Simulation summary

At the vdW-DF level, a 2D slab of ordered MoS₀.₅Se₁.₅ [#11] (1 ML) (remark: doubtful) shows an ionization potential of 5.5 eV. At the DFT (LDA) level, the point defect Al_Zn in kesterite-type Cu₂ZnSiSe₄ (1 in every 4 substituted) (remark: doubtful: it includes the strain energy of another functional's geometry) shows a substitution energy of 0.7 eV.